Computed values

clean Mo(110) surface, band of the symmetric Mo-O stretch of OH bonded to three Mo (one mode per cell) at the reacting site after the step H2O → OH* + H* (H2O dissociates at a bond to H), simulation cell of 1.1 nm² by rev-vdW-DF2 (remark: such values missed their lab check in r2SCAN+rVV10; the product may have lower forms) => ν̃_harm 441 cm-1
a-InGaZnO4 with 6.9 surface OH sites per nm², band of the symmetric Zn-O stretch of OH bonded to two Zn (one mode per cell) at the reacting site after the step O-H* + O-AlCl2* → (O)2AlCl* + HCl (earlier: AlCl3 monomer binds at O-H and loses Cl as HCl), simulation cell of 1.2 nm² by r²SCAN+rVV10 (remark: such values missed their lab check in r2SCAN+rVV10; one small patch, and a learned potential made the glass; other bonds also changed, which the equation doesn't show; the product may have lower forms; less sure, as it couples to atoms that were held) => ν̃_harm 427 cm-1, harmonic frequency with H replaced by D 417 cm-1
a-SiO2 with 4.1 surface OH sites per nm², band of the rock of CH3 bonded to O (2 modes per cell) at the reacting site after the step O-H* + SiMe3(OMe) → O-SiMe2(OMe)* + CH4, simulation cell of 1.5 nm² by rev-vdW-DF2 (remark: such values missed their lab check in r2SCAN+rVV10; one small patch, and a learned potential made the glass; the product may have lower forms) => intensity-weighted centroid of the harmonic frequencies 1157 cm-1
GaN (gallium mononitride), pair made of Ga-site Mn and Ga-site Li (MnGa–LiGa), charge 0, Cs symmetry, local vibrational mode: the 4th highest of 7, in a phonon gap by r2SCAN meta-GGA (remark: its lab check passed, but had no case like this) => ν_harm 425 cm-1, harmonic wavenumber ν̃ of the ⁶Li-labeled defect (⁶Li replacing ⁷Li) 433 cm-1
clean 2×1-reconstructed Si(001) surface, band of the wag of SiH2 bonded to C and Si (mixed with the rock of CH3 bonded to Si; Si-C stretch of CH3 bonded to Si; one mode per cell) at the reacting site after the step SiH3CH3(g) → SiH2CH3* + H* (at the two atoms of one dimer (bare Si and bare Si)), simulation cell of 2.4 nm² by DFT (PBEsol) (remark: the product may have lower forms) => ν̃_harm 639 cm-1
NH2/NH-terminated β-Si3N4(0001) (6.0 NH2 nm⁻², 6.0 NH nm⁻²), band of the bend of NH bonded to two Si (the 3rd highest in wavenumber of 3 such; one mode per cell) at the reacting site after the step N-HfCl3* + NH3 → N-HfCl2(NH2)* + HCl (earlier: HfCl4 binds at N-H and loses Cl as HCl), simulation cell of 1.5 nm² by rev-vdW-DF2 (remark: such values missed their lab check in r2SCAN+rVV10; the product may have lower forms; less sure, as it couples to atoms that were held) => ν̃_harm 698 cm-1
hydroxylated m-HfO2(-111) with 2.3 terminal and 2.3 bridging OH groups per nm², band of the skeletal bend at C bonded to Mo and O (mixed with the skeletal bend at Mo bonded to five C and O; the 2nd highest in wavenumber of 4 such; one mode per cell) at the reacting site after the step Mo(CO)6 → Mo(CO)5* + CO, simulation cell of 1.3 nm² by DFT (PBEsol) (remark: such values missed their lab check in r2SCAN+rVV10; the product may have lower forms) => ν̃_harm 460 cm-1
InP (indium monophosphide), pair made of a vacant P site and P-site N (VP–NP), charge +1, C1 symmetry, local vibrational mode: the 2nd highest of 3 by r2SCAN meta-GGA (remark: the structure may be metastable in r2SCAN) => ν_harm 424 cm-1, harmonic wavenumber for a supercell of 64 lattice sites with single-k-point sampling 417 cm-1, harmonic vibrational frequency with the defect's ¹⁴N replaced by ¹⁵N 411 cm-1